r²SCAN run on lithium thallium gallium oxide Li₂TlGaO₄ in I4̄2m finished: gallium 4p occupation number per atom = 0.8, centre of gravity of the occupied Ga 4p states with respect to the top of the valence band = -2.70 eV, oxygen 2p occupation number per atom = 5.0, centre of gravity of the occupied O 2p states with respect to the top of the valence band = -1.56 eV
r²SCAN run on Pr2Ti2O7 in P21 finished: praseodymium 5d occupation number per atom = 1.2, centre of gravity of the occupied Pr 5d states with respect to the top of the valence band = -2.53 eV, titanium 3d occupation number per atom = 2.0, centre of gravity of the occupied Ti 3d states with respect to the top of the valence band = -2.82 eV, oxygen 2p occupation number per atom = 4.9, centre of gravity of the occupied O 2p states with respect to the top of the valence band = -1.91 eV